Formula  System  Method  Mo 3d5/2 BE (vs. EF, one-point calibration to experiment) [eV]  Mo 3d5/2 CLS relative to the substrate component [eV]
Mo(110) (clean surface)  surface Mo atom (bonded to 10 Mo, and to C of the adsorbate; level with the adsorbate-free surface's top heavy atom) beside intact adsorbed HCOOH, coverage 0.89 per nm²  RPBE ΔSCF on r2SCAN+rVV10 geometries  227.58  -0.31